DFT results

| Compound | Method | net magnetization [μ_B/atom] |
|---|---|---|
| foordite (SnNb₂O₆) | r²SCAN | 0.00 |